With HISS, we obtain for InSiO3 (P-31m) a calculated band gap E_g of 5.15 eV.